Calculated properties

Crystal  Space group  Method  Result
monoclinic AlTiO3 (aluminum titanium oxide)  C2, no. 5  r2SCAN+U  average volume per atom 11 Å3/atom
Sc3C2  C2/m  r2SCAN  ρ<sub>calc</sub> 3.34 g/cm³; formation energy ΔE<sub>cp</sub> relative to the most competing phases 45 meV per atom; E<sub>coh</sub> per atom 6.04 eV per atom; density of states at the Fermi level 0.19 per eV per atom